DFT results

Formula; System; Method; Vibrational zero-point energy [eV]; Smallest harmonic wavenumber [1/cm]; Maximum harmonic wavenumber ν̃_max [1/cm]
gaseous MoF2(OH); name: difluoro(hydroxo)molybdenum; ωB97X-D3(BJ); 0.469; 151; 3849